DFT results

r²SCAN run on BaBiO3 (R3) finished: 2p-projected electron count per O site in the occupied bands = 5.1, occupied O 2p band center relative to the valence band maximum = -2.22 eV
r²SCAN run on ScPtAu2 (I-4m2) finished: intensity reflection coefficient at 450 nm = 51 %, intensity reflection coefficient at 550 nm = 54 %, intensity reflection coefficient at 633 nm = 56 %, intensity reflection coefficient at 650 nm = 56 %
r²SCAN+rVV10 run on RbLiAgBr3 (P2_1/m) finished: calculated band gap E_g = 3.05 eV
r²SCAN+rVV10 run on Fr5AuO2Te (P4/mmm) finished: 5p-projected electron count per Te site in the occupied bands = 5.3, occupied Te 5p band center relative to the valence band maximum = -1.25 eV
r²SCAN run on Zr5TaZn4 (P4/mmm) finished: shear modulus = 32.6 GPa, Young's modulus of elasticity = 89.4 GPa, Poisson's ratio σ = 0.37, density = 7.90 g/cm³, hydrostatic bulk modulus = 116 GPa, Ranganathan–Ostoja-Starzewski anisotropy index = 10
r²SCAN run on EuIn (P4/mmm) finished: Fermi-level DOS projected onto Eu 5d orbitals (per eV per Eu atom) = 0.57, Fermi-level DOS projected onto Eu 4f orbitals (per eV per Eu atom) = 0.53, Fermi-level DOS projected onto In 5s orbitals (per eV per In atom) = 0.033, Fermi-level DOS projected onto In 5p orbitals (per eV per In atom) = 0.62
r²SCAN run on ScPtZnAl (F-43m) finished: formation energy from the elements = -0.85 eV atom⁻¹
r²SCAN run on Y2Rh5Ga2Bi (P4/mbm) finished: interband ε_2 at 0.5 eV = 48, interband ε_2 at 0.75 eV = 39, interband ε_2 at 1 eV = 44, interband ε_2 at 1.25 eV = 33, interband ε_2 at 1.5 eV = 26, interband ε_2 at 2 eV = 18